DFT results

## Ta2Ga (P42/mnm, no. 136)
r²SCAN results
bulk elastic modulus: 191 GPa